{"compound": "Mo3Si", "space_group": "Pm-3n", "system": "free-standing 0.59 nm diameter [111] nanowire, 16 atoms per repeat, as Mo12Si4, 300 K, current along the wire", "method": "RPBE on rescaled r2SCAN geometries", "remark": "not checked against measurements; functionals differ widely on its moments", "ballistic conductance at E − E_F = -0.2 eV [G₀]": 0.794, "ballistic conductance at E − E_F = -0.1 eV [G₀]": 0.534, "ballistic conductance at E − E_F = +0.1 eV [G₀]": 0.781, "ballistic conductance at E − E_F = +0.2 eV [G₀]": 0.796}
{"compound": "OsSi", "space_group": "Pm-3m, #221", "system": "isolated [100] nanowire with a diameter of 0.94 nm, made, 16-atom Os8Si8 repeat unit, axial transport at 300 K", "method": "r2SCAN", "remark": "not checked against measurements; magnetic here, unlike the bulk, perhaps spuriously; functionals differ widely on its moments; its moments gain little, and may vanish with more k-points", "ballistic conductance at E − E_F = -0.2 eV [G₀]": 8.47, "ballistic conductance at E − E_F = -0.1 eV [G₀]": 7.81, "ballistic conductance at E − E_F = +0.1 eV [G₀]": 9.07, "ballistic conductance at E − E_F = +0.2 eV [G₀]": 8.97}
{"compound": "OsAl", "space_group": "Pm-3m, #221", "system": "isolated [100] nanowire with a diameter of 1.17 nm, made, 24-atom Al12Os12 repeat unit, axial transport at 300 K", "method": "RPBE on rescaled r2SCAN geometries", "remark": "not checked against measurements; functionals differ widely on its moments", "ballistic Landauer conductance [G₀]": 12.4, "ballistic conductance per unit area [×10¹⁵ S/m²]": 0.868, "ratio of ballistic conductance per cross-sectional area to that of the bulk": 0.704, "relative conductivity σ/σ_bulk (constant-τ approximation, same τ for both)": 0.402, "majority-spin fraction of the ballistic conductance [%]": 48}
{"compound": "AuAl2", "space_group": "Fm-3m", "system": "free-standing 0.57 nm diameter [110] nanowire, 6 atoms per repeat, as Al4Au2, 300 K, current along the wire", "method": "PBEsol + non-self-consistent spin-orbit coupling on rescaled r2SCAN geometries", "remark": "not checked against measurements; partly reconstructed from the ideal cut; run without spin, though it may be magnetic", "ballistic Landauer conductance [G₀]": 1.84, "ballistic conductance per unit area [×10¹⁵ S/m²]": 0.561, "ratio of ballistic conductance per cross-sectional area to that of the bulk": 0.843, "relative conductivity σ/σ_bulk (constant-τ approximation, same τ for both)": 0.419}
{"compound": "TaC", "space_group": "Fm-3m", "system": "free-standing 0.79 nm diameter [110] nanowire, 14 atoms per repeat, as Ta7C7, 300 K, current along the wire", "method": "PBEsol on rescaled r2SCAN geometries", "remark": "not checked against measurements; functionals differ widely on its moments", "ballistic Landauer conductance [G₀]": 5.32, "ballistic conductance per unit area [×10¹⁵ S/m²]": 0.845, "ratio of ballistic conductance per cross-sectional area to that of the bulk": 0.780, "relative conductivity σ/σ_bulk (constant-τ approximation, same τ for both)": 0.234, "majority-spin fraction of the ballistic conductance [%]": 62}
{"compound": "Ta2Si", "space_group": "I4/mcm", "system": "free-standing 0.45 nm diameter [100] nanowire, 6 atoms per repeat, as Ta4Si2, 300 K, current along the wire", "method": "PBEsol on rescaled r2SCAN geometries", "remark": "not checked against measurements", "ballistic conductance at E − E_F = -0.2 eV [G₀]": 1.99, "ballistic conductance at E − E_F = -0.1 eV [G₀]": 2.00, "ballistic conductance at E − E_F = +0.1 eV [G₀]": 1.87, "ballistic conductance at E − E_F = +0.2 eV [G₀]": 2.18}
{"compound": "Ti", "space_group": "P6_3/mmc, #194", "system": "isolated [2-1-10] nanowire with a diameter of 0.87 nm, made, 10 atoms per unit cell, T = 300 K, transport along the wire axis", "method": "RPBE on rescaled r2SCAN geometries", "remark": "not checked against measurements; functionals differ widely on its moments", "ballistic conductance at E − E_F = -0.2 eV [G₀]": 5.57, "ballistic conductance at E − E_F = -0.1 eV [G₀]": 6.29, "ballistic conductance at E − E_F = +0.1 eV [G₀]": 5.60, "ballistic conductance at E − E_F = +0.2 eV [G₀]": 5.31}
{"compound": "PtAl2", "space_group": "Fm-3m, #225", "system": "isolated [110] nanowire with a diameter of 1.14 nm, made, 25-atom Al16Pt9 repeat unit, axial transport at 300 K", "method": "PBEsol + non-self-consistent spin-orbit coupling on rescaled r2SCAN geometries", "remark": "not checked against measurements", "ballistic conductance at E − E_F = -0.2 eV [G₀]": 7.43, "ballistic conductance at E − E_F = -0.1 eV [G₀]": 6.01, "ballistic conductance at E − E_F = +0.1 eV [G₀]": 5.86, "ballistic conductance at E − E_F = +0.2 eV [G₀]": 7.04}